Simulation summary

[HISS] V_O near the a-ZrO₂/a-Al₂O₃ interface, 5.6 Å from interface 2 in a-ZrO₂, coordinated by 3 Zr (remark: one site in one model; shallow levels aren't counted; a nearby site is lower; a lower state of another sort isn't counted; the defect moves or rebonds away from this site; includes a wider rearrangement of the stack; a lower structure may be missing): stable charge with the Fermi level at the VBM of amorphous ZrO2 = 2 e, stable charge with the Fermi level at the CBM of amorphous ZrO2 = 0.00 e